r²SCAN gives PbSn$_{4}$Te$_{5}$ in #79 (remark: doubtful: the gap is so narrow that the bands may be inverted) an electron effective mass of 0.13 m_0. r²SCAN predicts that Ba2AgAs in R-3m has an electron effective mass of 0.34 m_0. MVS predicts that GaGeO3 in P-31m has an electron effective mass of 0.32 m_0. LDA gives LiN$_{3}$ in #140 an electron effective mass of 1.00 m_0.